Computed values

compound & functional & remark & result \\
\hline
Cd₂GeAs₄ (001) [Pnma] covered by ZnS (100) [F-43m] & r2SCAN+rVV10 & - & ideal work of separation (W_sep) 0.486 J/m2; shortest distance across the interface 2.54 angstrom; interface dipole Δ 0.795 eV \\
Cu₂O (110) [Pn-3m] covered by TiS₃ (001) [P2₁/m] & r2SCAN+rVV10 & - & ideal work of separation (W_sep) 0.748 J/m2; shortest distance across the interface 2.14 angstrom; interface dipole Δ 0.459 eV \\
Pm-3n Nb3Pt(100) on Pnma Sb2S3(100) & r2SCAN+rVV10 & this method failed a lab check: work of separation & ideal work of separation (W_sep) 2.95 J/m2 \\
Bi₂Se₃ (0001) [R-3m] covered by Ag (110) [Fm-3m] & r2SCAN+rVV10 & this method failed a lab check: work of separation & ideal work of separation (W_sep) 0.806 J/m2 \\